A surface Ru atom (bonded to 9 Ru, and to C of the adsorbate; 0.1 Å above the adsorbate-free surface's top heavy atom; one of 2 alike) beside intact adsorbed CH2 on Ru(0001) (clean surface) (coverage 0.99 per nm²) was studied in RPBE ΔSCF on r2SCAN+rVV10 geometries, where its ruthenium 3d5/2 electron binding energy below the Fermi level after calibration against a single experimental peak equals 279.76 eV and its Ru 3d5/2 chemical shift referenced to the substrate's own Ru 3d5/2 line equals -0.24 eV.